Task: estimate the r²SCAN with independent particles and HSE06's gap, where absorption reaches 1 per μm result for SrBON [R3c] (gap: HSE06, wavelength: 589, thickness: 500) (remark: 0.65 eV above the gap).
Answer: photon energy at which absorption reaches 1 per μm 5.38 eV

Task: estimate the r²SCAN with independent particles and HSE06's gap, where absorption reaches 1 per μm result for FeGaAlSe4 [I-4] (gap: HSE06, wavelength: 589, thickness: 500) (remark: by direct transitions alone, 0.16 eV above the indirect gap).
Answer: photon energy at which absorption reaches 1 per μm 2.79 eV

Q: What does r²SCAN with independent particles and HSE06's gap, where absorption reaches 1 per μm give for AgSbO3 [Pmma] (gap: HSE06, wavelength: 589, thickness: 500) (remark: by direct transitions alone, 0.44 eV above the indirect gap)?
A: The photon energy at which absorption reaches 1 per μm is 2.01 eV.

Q: What does r²SCAN with independent particles and r²SCANh's gap, where absorption reaches 1 per μm give for WN2 [P6422] (gap: own, wavelength: 1000, thickness: 500) (remark: by direct transitions alone, 0.25 eV above the indirect gap)?
A: The photon energy at which absorption reaches 1 per μm is 1.90 eV.

Task: estimate the r²SCAN with independent particles and r²SCANh's gap, where absorption reaches 1 per μm result for Ca8 Ge15 O40 Pt1 [#8] (gap: own, wavelength: 589, thickness: 500) (remark: 0.46 eV above the gap).
Answer: photon energy at which absorption reaches 1 per μm 3.15 eV

Task: estimate the r²SCAN with independent particles and HSE06's gap, where absorption reaches 1 per μm result for N4 O1 Si1 Th1 Y2 [#140] (gap: HSE06, wavelength: 589, thickness: 500) (remark: 0.45 eV above the gap).
Answer: photon energy at which absorption reaches 1 per μm 3.50 eV

Q: What does r²SCAN+rVV10 with independent particles and HSE06's gap, where absorption reaches 1 per μm give for Ca4 In1 Li2 O8 Tl1 [#107] (gap: HSE06, wavelength: 589, thickness: 500) (remark: by direct transitions alone, 0.53 eV above the indirect gap)?
A: The photon energy at which absorption reaches 1 per μm is 1.57 eV.

Q: What does r²SCAN+rVV10 with independent particles and HSE06's gap, where absorption reaches 1 per μm give for the thallium yttrium uranium chloride Tl4Y7UCl28 [#1] (gap: HSE06, wavelength: 589, thickness: 500)?
A: The photon energy at which absorption reaches 1 per μm is 2.64 eV.